Simulation summary

free-standing (101) slab of polar orthorhombic (Pca21) HfO2 with 8 cation layers, polar axis c, with 1 × (Cl⁻ added on the positive face and H⁺ added on the negative face) per 36 Å² cell
functional: r2SCAN+rVV10
remark: not checked against measurements
effective coordination number (ECN) in cation layer 1, counting from the positively polarised face: 5.2
effective coordination number (ECN) in cation layer 2, counting from the positively polarised face: 6.7
effective coordination number (ECN) in cation layer 3, counting from the positively polarised face: 6.8
effective coordination number (ECN) in cation layer 4, counting from the positively polarised face: 6.8
effective coordination number (ECN) in cation layer 5, counting from the positively polarised face: 6.8
effective coordination number (ECN) in cation layer 6, counting from the positively polarised face: 6.8

substrate-free ZrO2 film 6 cation layers thick, cut parallel to the (010) plane of the monoclinic P21/c crystal, with 2 NH3 taken up on each face per 27 Å² cell
functional: r2SCAN+rVV10
remark: not checked against measurements
ECoN in cation layer 1 from the surface (mean of both sides): 6.5
ECoN in cation layer 2 from the surface (mean of both sides): 6.7
ECoN in cation layer 3 from the surface (mean of both sides): 6.7